| Crystal | Space group | System | Functional | Electron affinity [eV] | experimental value |
|---|---|---|---|---|---|
| orthorhombic-I ZrO2(010) | Pbca | 15.1 Å thin film | DFT-HSE06 | 3.02 | ZrO2 (phase not stated): electron affinity 2.5 eV |